Computed values

When Pd8AgBi2 [Immm] is calculated with r2SCAN meta-GGA, the imaginary part of the dielectric constant due to interband transitions at 3 eV is 9.7 and the imaginary part of the dielectric constant due to interband transitions at 5 eV is 6.2.
We ran r2SCAN meta-GGA on ordered ScMg2.5Zn0.5 [Amm2] and found that its imaginary part of the dielectric constant due to interband transitions at 3 eV is 11 and its imaginary part of the dielectric constant due to interband transitions at 5 eV is 5.0.
When Sc4AuPSe2 [P2/m] is calculated with r2SCAN meta-GGA, the imaginary part of the dielectric constant due to interband transitions at 0.5 eV is 51, the imaginary part of the dielectric constant due to interband transitions at 0.75 eV is 36, the imaginary part of the dielectric constant due to interband transitions at 1 eV is 16, the imaginary part of the dielectric constant due to interband transitions at 1.25 eV is 12, the imaginary part of the dielectric constant due to interband transitions at 1.5 eV is 10 and the imaginary part of the dielectric constant due to interband transitions at 2 eV is 8.8.
We ran r2SCAN meta-GGA on SrAg2Al5 [Immm] and found that its imaginary part of the dielectric constant due to interband transitions at 3 eV is 17 and its imaginary part of the dielectric constant due to interband transitions at 5 eV is 3.3.